amorphous InGaZnO_x (In/Ga/Zn molar ratio 1/4/1), metal with the most spin at an O vacancy holding one H (charge 0; with one electron trapped on metals) by HSE06 on r2SCAN geometries (remark: not checked against measurements; a learned potential made the glass; this method's Ga and In couplings were 30 to 70% too small in two measured radicals; the isotropic part lacks core polarization; such forms are almost never the stable ones; some sites may ionize in a larger cell; some sites have a separate and much higher structure than the next lower charge's) -> isotropic ⁶⁹Ga hyperfine coupling (mean over the 4 sites where it's bonded to 4 O) 2713 MHz
2D NbOBr2 (monolayer, NbOI2 prototype), +2% uniaxial strain along the metal-oxygen chain axis, other axis clamped, relaxed from a polar start by r2SCAN+rVV10 (remark: this method missed its lab check) -> metal-site polar displacement along the M–O chains 0.179 angstrom
cyclo[CH(SiI2)CHCHCHCH]* -> cyclo[CH(SiI)CHCHCHCH]* + I* on Si-terminated Mo5Si3(110) by harmonic transition-state theory on r2SCAN+rVV10//rev-vdW-DF2 (remark: the same calculation in rev-vdW-DF2 missed its lab check on barriers; only an estimate, as no saddle converged) -> log₁₀ of the forward rate constant kf (s⁻¹) at 200 °C 10.7, log₁₀ of the forward rate constant kf (s⁻¹) at 300 °C 11.0, log₁₀ of the forward rate constant kf (s⁻¹) at 400 °C 11.2
amorphous InGaZnO_x (In/Ga/Zn molar ratio 5/1/6), O atom (bonded to 2 In and 2 Zn; 3.71 Å from the defect) at interstitial H (charge +1; as a hydroxyl; nearest metals In at 2.6 Å, In at 2.7 Å, In at 2.7 Å, Zn at 2.9 Å and Ga at 2.9 Å) by HSE06 on r2SCAN geometries (remark: such values missed their lab check; a learned potential made the glass; includes a lasting rearrangement of the glass) -> C_Q(¹⁷O) 6.53 MHz
cubic Sc2O3 [Ia-3], Zr on Sc's site, on the Sc site with 6 O neighbours at a mean 2.12 Å, net spin 1 μB at charge 0 and 0 μB at charge -1 by HISS (remark: one charge is never the lowest (negative U)) -> generalised configuration coordinate offset ΔQ between the 0 and -1 charge states 2.01 amu^½ Å, maximum displacement of any atom between the q = 0 and q = -1 geometries 0.13 angstrom
an extra Ti atom in hydrogenated amorphous silicon carbonitride (SiCN:H) with 39% H, charge +1, mean over cells by DFT-r2SCAN (remark: the glass is a bond-switching model; an electronic state is unsure; a saddle is unconfirmed) -> atoms-in-molecules charge of Ti at the migration TS 1.38 e, total spin moment at the transition state (TS) of the hop 1.5 μB, distance from Ti to its nearest atom at the transition state of migration 1.83 angstrom, E_strain of the glass (transition state of migration) 3.58 eV
bare silicon (001) surface with a 2×1 reconstruction, band of the symmetric Ge-H stretch of GeH2 bonded to two Ge (one mode per cell) at the reacting site after the step Ge2H6(g) → Ge2H5* + H* (at the two atoms of one dimer (bare Si and bare Ge)), in-plane cell area of 2.4 nm² by DFT-PBEsol (remark: not checked against measurements; the product may have lower forms; rough, from few k-points) -> infrared band strength per cell, summed over the two in-plane axes 100 km/mol
the aqueous cleavage of the Si-P bond of SiH2(OH)-PH2 (a cluster model of phosphorus-doped silicon) by F⁻ with NH4⁺, 3 further explicit waters, etchant at 1 mol/L, its parts already together, associative path by DLPNO-CCSD(T)/CBS//B3LYP-D4 plus ωB97M-V/SMD solvation (remark: this method missed its lab check) -> largest free energy barrier at 25 °C measured from the reactants or any preceding minimum 45.9 kJ/mol, log10(k_Eyring/s⁻¹) per bond at 25 °C with 1 mol/L pre-associated etchant 4.8
amorphous oxide of In and Zn in the atomic ratio 1:2, Zn atom (bonded to 4 O; 3.42 Å from the defect) at interstitial H (charge -1; as H on metal; nearest metals Zn at 1.6 Å, Zn at 1.9 Å, In at 2.2 Å, Zn at 3.0 Å and In at 3.4 Å) by LAK on r2SCAN geometries (remark: such values missed their lab check; a learned potential made the glass; usually not the lowest form at this charge) -> zinc-67 quadrupolar coupling C_Q 18.1 MHz
amorphous In-Ga oxide (In:Ga = 1:5), O atom (bonded to 1 In and 2 Ga; 3.34 Å from the defect) at an O vacancy (charge 0; the missing O was bonded to 3 Ga; nearest metals Ga at 1.5 Å, Ga at 1.8 Å, Ga at 2.4 Å, Ga at 2.9 Å and In at 3.6 Å) by HSE06 on r2SCAN geometries (remark: such values missed their lab check; a learned potential made the glass) -> C_Q(¹⁷O) 5.31 MHz
copper dialuminide [I4/mcm, tetragonal], freestanding 1.12 nm (101) film, 18-atomic-layer slab, Al-terminated on both sides, unrelaxed spacing of 0.34 Å to the subsurface Cu layer, ordered N adlayer (4.3 atoms/nm²) on the top surface, T = 300 K, transport along [1-1-1], projected onto atomic spheres by DFT-r2SCAN (remark: partly reconstructed from the ideal cut) -> proportion of the total ballistic conductance G_bal in atomic plane 12 from the top (a plane of aluminum) 3.5 %, proportion of the total ballistic conductance G_bal in atomic plane 13 from the top (a plane of aluminum) 3.4 %, proportion of the total ballistic conductance G_bal in atomic plane 14 from the top (a plane of copper) 9.2 %, proportion of the total ballistic conductance G_bal in atomic plane 15 from the top (a plane of aluminum) 3.4 %, proportion of the total ballistic conductance G_bal in atomic plane 16 from the top (a plane of aluminum) 3.0 %, proportion of the total ballistic conductance G_bal in atomic plane 17 from the top (a plane of copper) 8.4 %
H2O2 on Cl-precovered Ir(111) (7.8 Cl/nm²), in-plane cell area 1.03 nm² by rev-vdW-DF2 (remark: this method missed its lab check on clean surfaces; the layer rearranges into a higher form than its reference, and a lower one may exist; the search may have missed a lower arrangement of the layer) -> adsorption energy E_ads (negative = bound) -0.60 eV, adsorption energy penalty vs. the clean surface (positive = weaker binding) 0.06 eV
hafnium metal [P6_3/mmc, hexagonal], Ta diffusion by exchange with a vacancy, substitutional on the Hf site, paired with V_Hf by PBEsol on r2SCAN geometries (remark: the same calculation in r2SCAN missed its lab check on differences between solutes) -> intrinsic diffusion activation energy (equilibrium vacancies) 3.27 eV, activation energy for diffusion with a frozen-in vacancy concentration 0.91 eV
hexagonal gallium mononitride, complex formed by a Mg-for-Ga substitution and a Ca-for-Ga substitution, charge 0, spin 1, about C1 symmetry, nucleus: Ca with 4 N at 2.19 to 2.27 Å, part of the defect, 2.23 Å from the atom with the most spin by PBEsol on HSE06 geometries -> quadrupole coupling constant e²qQ/h of ⁴³Ca -1.94 MHz, ∫(ρ↑ − ρ↓) dV over the atom's Voronoi cell 0.064 electrons
hafnium zirconate [Pc, monoclinic], complex formed by a Ta-for-Hf substitution and a C-for-O substitution, polar orthorhombic phase, Hf and Zr in alternate (001) planes, charge 0, spin 1/2, on the O site with 2 Hf and 1 Zr at a mean 2.11 Å, about C1 symmetry, nucleus: O with 2 Hf at 2.05 to 2.15 Å and 1 Zr at 2.14 Å, 2.72 Å from the atom with the most spin by DFT-HSE06 (remark: this charge is never the stable one) -> principal component of A(¹⁷O) with the smallest absolute value -11.1 MHz, principal component of A(¹⁷O) with the second-largest magnitude -11.1 MHz, ¹⁷O HFC principal value Aii (greatest in magnitude) -29.6 MHz, core-polarisation term of the isotropic ¹⁷O HFCC 4.89 MHz
IrSi [Pnma], I migration by the interstitial mechanism, at rest I takes a site of Si and pushes that atom out, in the fastest direction, along [001], under 1 bar each of HI and H2, as if the solution stayed dilute and no compound formed by r2SCAN+rVV10 + harmonic transition-state theory on rescaled r2SCAN geometries and vibrations (remark: not checked against measurements; the lowest interstitial has a host atom off its site, which may take a high barrier to reach; the small cell strains the interstitial, raising its energy; the small cell strains the saddle, raising its energy; one saddle of the network is mostly a move of host atoms, with an assumed prefactor; a lower path may have been missed; reaching this path from the most stable site may cost more) -> log10 permeability in atoms/(m·s) at 100 °C -103.2, log10 permeability in atoms/(m·s) at 400 °C -49.8, log10 permeability in atoms/(m·s) at 800 °C -24.9
zinc-blende gallium monoarsenide [F-43m, cubic], complex formed by the H interstitial and a vacant As site, total magnetic moment 0 μB for q = +2 and 1 μB for q = +1, metastable configuration at q = +1 by HISS (remark: one charge is never the lowest (negative U); such values missed their lab check) -> photon energy of vertical emission on electron capture at charge +2, if radiative 0.31 eV, vertical optical transition energy for electron ionization at q = +1 1.32 eV, Eem^vert (h⁺ capture, initial q = +1) 0.40 eV, Franck-Condon photoionization energy for hole release from charge +2 1.41 eV
pristine (0001) facet of Co, ordered monolayer of the sulfonic acid C6H6O3S (R-SO3H → RSO3* + ½ H2, R = phenyl) by r2SCAN+rVV10 on rev-vdW-DF2 geometries (remark: not checked against measurements; a small difference, which magnifies errors) -> reaction energy ΔEr per molecule inserted into the monolayer (from 3.17 to 3.81 molecules/nm², negative if downhill) -2.4 eV, reaction energy ΔEr per molecule inserted into the monolayer (from 3.81 to 4.76 molecules/nm², negative if downhill) -1.9 eV
amorphous InGaZnO_x (In/Ga/Zn molar ratio 2/1/3), Zn atom (bonded to 5 O; 2.53 Å from the defect) at interstitial H (charge -1; as a hydroxyl; nearest metals In at 2.3 Å, In at 2.5 Å, Zn at 2.5 Å, Zn at 2.6 Å and Zn at 2.7 Å) by LAK on r2SCAN geometries (remark: such values missed their lab check; a learned potential made the glass; metals trap two of the electrons, and in HSE06 such forms are almost never as stable as charge +1) -> zinc-67 quadrupolar coupling C_Q 12.6 MHz
the reaction CH3CH2CH2* → CH3CHCH2* + H* on Si/Ti-terminated C54-TiSi2(131) (axes a < b < c) by harmonic transition-state theory on RPBE//rev-vdW-DF2 -> log₁₀ of the forward rate constant kf (s⁻¹) at 200 °C 8.1, log₁₀ of the forward rate constant kf (s⁻¹) at 300 °C 9.2, log₁₀ of the forward rate constant kf (s⁻¹) at 400 °C 9.9, log10 kb (s⁻¹ per site, unit coverages) at 300 °C 10.9
elemental rhodium [Fm-3m, cubic], Ru_Rh + O_i defect complex, separated by 4.20 Å, 1 host atom adjacent to both, 4 Rh around O, 108-site supercell by PBEsol on rescaled r2SCAN geometries (remark: not checked against measurements) -> Eb (positive if bound) 0.040 eV
Ta solute at the Cu(111)∥BLG coincidence-lattice interface, minimum-energy site, area per solute 0.66 nm², surface cells matched 12:13, θ = 16.1°, ε_graphene = -1.5% and -1.5% by r2SCAN+rVV10 (remark: an idealized interface, with no sites tried inside the graphene) -> shortest Ta-C distance from the solute 2.53 angstrom, shortest Ta-Cu distance from the solute 2.65 angstrom, Ta solute charge from Bader analysis 1.22 e, local magnetic moment of the Ta solute from Hirshfeld analysis 0.00 μB, V_Vor(Ta solute) 13.7 Å^3
β-gallium sesquioxide [C2/m, monoclinic], complex formed by a vacant Ga site and a Ca-for-Ga substitution, Ga sites: CN = 4 to O, d_avg = 1.84 Å, and CN = 6 to O, d_avg = 2.00 Å, M = 2 μB (q = 0), 1 μB (q = -1) by DD-r2SCAN (remark: the same atoms are lower as another defect; such values missed their lab check) -> PL band width W(0 K) for electron capture by the 0 state 0.59 eV
CHCHCCHCH* → CHCHCCHC* + H* on Al/Cu-terminated η2-CuAl(001) (axes b < c < a) by RPBE//rev-vdW-DF2 -> activation energy (Ea) relative to the adsorbed reactant state 2.05 eV
a parallel bilayer of MgCl2 with its upper layer shifted 5/12 of the cell's long diagonal from AbC CaB stacking, sites lettered from the bottom, anions in capitals, AbC AbC is at 1/3 by r2SCAN+rVV10 (remark: not checked against measurements) -> stacking energy relative to AbC AbC 5.50 meV per unit cell, spacing of the atomic planes bounding the van der Waals gap 3.174 angstrom
adsorbate-free rutile-type SnO2(110), ligand transfer O* + TiF4 → O-TiF3* + F*, which hands F to a top Sn atom (originally bonded to 5 O), surface area of 1.29 nm² per cell by ωB97M-V//r2SCAN+rVV10 (remark: not checked against measurements; sensitive to the slab's thickness) -> adsorption energy of the unreacted molecule (negative = exothermic) -2.25 eV, reaction energy referenced to the separated reactants -2.21 eV
one F atom replacing one O atom in a-InGaZnO4, mean across sites by HSE06 (relaxed in HSE06) (remark: a learned potential made the glass; not checked against measurements; some of the neutral vacancies are shallow in r2SCAN, and may ionise in a larger cell) -> Fermi level, counted upwards from the conduction band minimum, at which the ion takes two electrons and parts into a neutral O vacancy and a distant ion (charge +1) 0.53 eV
Si–N bond cleavage in Si(CH3)(OH)2-NHSiH3 (SiCN cluster model) by two HF molecules in aqueous solution, explicit solvation by 3 extra waters, 1 molar etchant in preassociated form, associative channel by ωB97M-V/SMD//B3LYP-D4 (remark: this method missed its lab check) -> Gibbs free energy of the reactant complex relative to the separated reactants at 25 °C 19.8 kJ/mol, ΔG_TS1 relative to the sum of the isolated reactants (Si–F bond making, T = 25 °C) 38.9 kJ/mol, G(adduct intermediate) − G(separated reactants) at 25 °C -0.4 kJ/mol, ΔG of TS2 vs. separated reactants (Si–N cleavage, 25 °C) 3.5 kJ/mol, relative free energy of the product complex (PC) at 25 °C, with the sum of the isolated reactants set to zero -43.4 kJ/mol
amorphous oxide of In and Ga in the atomic ratio 1:2, O atom (bonded to 3 Ga; 3.03 Å from the defect) at an O vacancy with one H 2.3 Å away (charge -1; as H on metal; the missing O was bonded to 1 In and 3 Ga; the metals nearest to the vacant site are Ga at 1.6 Å, Ga at 1.7 Å, Ga at 2.3 Å, In at 2.7 Å and Ga at 3.3 Å) by LAK on r2SCAN geometries (remark: such values missed their lab check; a learned potential made the glass; metals trap two of the electrons, and in HSE06 such forms are almost never as stable as charge +1) -> C_Q(¹⁷O) 4.87 MHz
sapphire (aluminum(III) oxide), Nb-for-Al substitution, charge 0, spin 1, about C3 symmetry, nucleus: O with 3 Al at 1.84 to 2.01 Å and 1 Nb at 2.12 Å, 2.12 Å from the atom with the most spin, mean of 3 alike by PBEsol on HSE06 geometries -> ¹⁷O isotropic hyperfine coupling constant -0.70 MHz, axial component of the ¹⁷O hyperfine tensor, (A∥ − A_iso)/2 -1.36 MHz, e²qQ/h for ¹⁷O 2.49 MHz, ∫(ρ↑ − ρ↓) dV over the atom's Voronoi cell 0.049 electrons
amorphous In-Ga-Zn oxide (In:Ga:Zn = 4:1:1), O atom (bonded to 4 In; 3.21 Å from the defect) at an O vacancy with one H 2.5 Å away (charge -1; as H on metal; the missing O was bonded to 4 In; the metals nearest to the vacant site are In at 1.9 Å, In at 2.0 Å, In at 2.0 Å, In at 2.4 Å and In at 3.7 Å) by HSE06 on r2SCAN geometries (remark: such values missed their lab check; a learned potential made the glass; the structure isn't a minimum in HSE06; it may ionize in a larger cell; metals trap two of the electrons, and in HSE06 such forms are almost never as stable as charge +1; includes a lasting rearrangement of the glass) -> C_Q(¹⁷O) -2.45 MHz
Pca2_1 HfO2 (111) slab in vacuum (6 cation layers), polar c axis, 1 OH⁻ and 1 H⁺ on the positive and negative faces respectively, doping 2 La_Hf and 1 O vacancy per 45 Å², dopants at the negative-face surface cation layer by r2SCAN+rVV10 (remark: not checked against measurements; includes a lasting rearrangement of the host; sensitive to the arrangement of H; the k-mesh can miss a band edge) -> ionization potential (IP) on the positive-polarization side 6.51 eV, ionization energy of the negative polar surface 5.29 eV, EA of the positively polarized surface 2.24 eV, electron affinity (negative polarization face) 1.01 eV, computed bandgap (counting any surface states) 4.28 eV